gas-phase dissociative ionization e⁻ + PHMe → PMe + H⁺ + 2 e⁻ by ωB97M-V//ωB97X-D3(BJ) (remark: not checked against measurements) → 0 K thermochemical threshold energy 16.69 eV
the gas-phase dissociative electron attachment e⁻ + MnBr(CO) → Mn(CO) + Br⁻ by r2SCAN-D4//ωB97X-D3(BJ) (remark: not checked against measurements; a ligand is only loosely held, with no true bond) → 0 K thermochemical threshold energy 1.15 eV
gas-phase dissociative electron attachment e⁻ + AlMe → Al⁻ + CH3 by B2GP-PLYP-D3(BJ)//ωB97X-D3(BJ) (remark: not checked against measurements) → 0 K thermochemical threshold energy 2.66 eV
reaction ZnCl2(py)(g) + e⁻ → ZnCl(py)(g) + Cl⁻(g), py: pyridine by r2SCAN-D4//ωB97X-D3(BJ) (remark: not checked against measurements) → 0 K thermochemical threshold energy 1.14 eV
dissociative electron ionisation of an isolated GeF2(NH2) molecule giving neutral GeF(NH2), F⁺ and 2 outgoing electrons by ωB97M-V//ωB97X-D3(BJ) (remark: not checked against measurements) → 0 K thermochemical threshold energy 20.48 eV
electron-impact fragmentation of LaOBr gas into the cation LaO⁺ and the atomic anion Br⁻ by r2SCAN-D4//ωB97X-D3(BJ) (remark: not checked against measurements) → 0 K thermochemical threshold energy 6.30 eV
gas-phase dissociative ionization e⁻ + Mo(Me-amd)2 → Mo(Me-amd)⁺ + Me-amd + 2 e⁻, Me-amd: N,N'-dimethylacetamidinato by B2GP-PLYP-D3(BJ)//ωB97X-D3(BJ) (remark: not checked against measurements) → 0 K thermochemical threshold energy 10.18 eV
the gas-phase dissociative electron attachment e⁻ + Si(nBu)Cl2 → SiCl2 + nBu⁻ by ωB97M-V//ωB97X-D3(BJ) (remark: not checked against measurements) → 0 K thermochemical threshold energy 1.82 eV
dissociative electron ionisation of an isolated TaF3Cl2 molecule giving neutral TaF3Cl, Cl⁺ and 2 outgoing electrons by B2GP-PLYP-D3(BJ)//ωB97X-D3(BJ) (remark: not checked against measurements) → 0 K thermochemical threshold energy 17.11 eV
electron-impact fragmentation of NbI2 gas into the cation NbI⁺ and the atomic anion I⁻ by CCSD(T)//ωB97X-D3(BJ) (remark: not checked against measurements) → 0 K thermochemical threshold energy 7.62 eV
loss of Cl⁻ from SiCl3(NH3) on gas-phase electron attachment to leave neutral SiCl2(NH3) by CCSD(T)//ωB97X-D3(BJ) (remark: not checked against measurements) → 0 K thermochemical threshold energy -1.32 eV
gas-phase ion-pair formation e⁻ + V(iPr)Cl3 → V(iPr)Cl2⁺ + Cl⁻ + e⁻ by B2GP-PLYP-D3(BJ)//ωB97X-D3(BJ) (remark: not checked against measurements; spin-contaminated) → 0 K thermochemical threshold energy 7.88 eV